Calculated properties

Q: What does r²SCAN molecular dynamics give for a knocked-on gallium atom in GaP in F-43m, #216 (E_recoil = 35.7 eV, single run, T = 0 K, N = 144 atoms, CN = 4 (P), PKA direction [1 1 0.17], 28° off the PKA→P bond vector, impact parameter b = 0.5 Å to Ga 3.8 Å ahead)?
A: The kinetic energy of the struck atom (at 5.7 fs) is 33.35 eV, the kinetic energy of the struck atom (at 8.06 fs) is 30.49 eV, the kinetic energy of the struck atom (at 11.87 fs) is 24.47 eV, the kinetic energy of the struck atom (at 17.62 fs) is 19.45 eV, the kinetic energy of the struck atom (at 26.13 fs) is 14.50 eV and the kinetic energy of the struck atom (at 38.09 fs) is 4.68 eV.

Q: What does r²SCAN molecular dynamics give for a knocked-on aluminum atom in AlSb in F-43m, #216 (E_recoil = 9.95 eV, single run, T = 0 K, N = 144 atoms, CN = 4 (Sb), PKA direction [0.27 -0.77 1], 48° off the PKA→Sb bond vector, impact parameter b = 1.1 Å to Al 4.2 Å ahead)?
A: The kinetic energy of the struck atom (at 35.76 fs) is 5.54 eV, the kinetic energy of the struck atom (at 53.7 fs) is 3.26 eV, the kinetic energy of the struck atom (at 81.05 fs) is 1.82 eV, the kinetic energy of the struck atom (at 123.69 fs) is 0.51 eV, the kinetic energy of the struck atom (at 181.85 fs) is 0.24 eV and the kinetic energy of the struck atom (at 274.38 fs) is 0.05 eV.